Calculated properties

| Crystal | Symmetry | Case | Method | Result |
|---|---|---|---|---|
| Fe4Ga13 | C2/m | (100) surface | DFT (r2SCAN) | surface energy 0.91 J/m^2 |
| La2Pd4Zn5 | Fmmm | - | DFT (r2SCAN) | magnetization M 0.00 Bohr magnetons per atom |
| Hf4NbN5 | I4/m | (001) surface | DFT (PBEsol) | surface energy 1.62 J/m^2 |
| Zr10In3Sb3 | Fmm2 | - | DFT (r2SCAN) | density 7.51 g/cm3; energy relative to competing phases 0 meV per atom; cohesive energy 5.09 eV/atom; total DOS at the Fermi energy 0.60 per eV per atom |
| HfCoAl2 | Cmcm | - | DFT (LDA) | modulus of rigidity (G) 79 GPa; tensile modulus 202 GPa |
| BaYCuSe3 | Cmcm | - | r2SCAN+rVV10 | modulus of rigidity (G) 29 GPa; tensile modulus 74 GPa |
| Ca8Mn8GeSi7O32 | Cm | - | hybrid DFT (HSE06) | calculated E_gap 4.06 eV |
| ThMgPb(001) surface | I4/mmm | - | DFT (r2SCAN) | adsorption energy of intact NH3 (r²SCAN) -0.94 eV |